Calculated properties

[r2SCAN+rVV10] C7H4N2F2 (No. 2): electron effective mass = 8.20 m_e
[r²SCAN] Sn2Pt3Rh3 (No. 47): field gradient Vzz (Sn) = 2.64 ×10²¹ V/m², field gradient's asymmetry (Sn) = 0.93
[r2SCAN+U+rVV10] CrKBrCl2 (No. 123): plasma frequency = 2.35 eV, rms Fermi velocity = 5.68 ×10⁵ m/s, resistivity times mean free path = 52.9 ×10⁻¹⁶ Ω m², lowest plasma frequency = 2.32 eV, highest plasma frequency = 2.41 eV, resistivity times mean free path along best axis = 51.9 ×10⁻¹⁶ Ω m²
[r2SCAN+rVV10] Pd4Te3Br4 (No. 2): bulk modulus = 24 GPa
[r2SCAN+rVV10] Cm2SiAt2 (No. 164): calculated band gap with spin-orbit coupling = 0.00 eV
[r²SCAN] Ga2Mg8Si (No. 12): unscreened plasma energy of free electrons = 5.23 eV, least unscreened plasma energy over polarisations = 4.94 eV, lowest plasmon = 12.55 eV, plasmonic quality −ε1/ε2 at 633 nm = 0.29, sunlight absorbed by an opaque piece = 31 %, daylight through a 10 nm film = 10 %
[r²SCAN] lacunar spinel Ta4GaSe8: electrons per atom (filled shells, Ga 4s) = 1.1, band centre from the Fermi level (filled shells, Ga 4s) = -8.46 eV, electrons per atom (filled shells, Ga 4p) = 1.7, electrons per atom (filled shells, Ta 5d) = 3.9, band centre from the Fermi level (filled shells, Ta 5d) = -3.26 eV, electrons per atom (filled shells, Se 4p) = 4.4
[r²SCAN] La9B3C6I5 (No. 59): band centre from the Fermi level (filled shells, C 2p) = -3.50 eV, electrons per atom (filled shells, I 5p) = 5.2, band centre from the Fermi level (filled shells, I 5p) = -5.15 eV
[r²SCAN] Cu3GdBa2O7 (No. 47) (remark: metallic, and in good metals electrons carry most of the heat): bulk over shear modulus = 1.95, longitudinal sound speed = 5.51 km/s, transverse sound speed = 3.04 km/s, mean sound speed = 3.39 km/s, Debye temperature = 425 K, minimum lattice thermal conductivity = 1.1 W/(m K) [expt.: Debye temperature = 374 K (calorimetric, nominal O7-δ)]
[r2SCAN+rVV10] Cs2RbSnSb2 (Ibam): interband ε2 (3 eV) = 11, interband ε2 (5 eV) = 4.7
[r2SCAN+U] MoHfO4 (No. 12): elastic constant (C11) = 442 GPa, elastic constant (C12) = 25.4 GPa, elastic constant (C13) = 162 GPa, elastic constant (C22) = 467 GPa, elastic constant (C23) = 169 GPa, elastic constant (C33) = 488 GPa
[r²SCAN] Rb4As2O7 (C2): hole mass (along [10−1]) = 9.0 m_e, hole mass (along b) = 16 m_e, hole mass (at 21° from [101]) = 48 m_e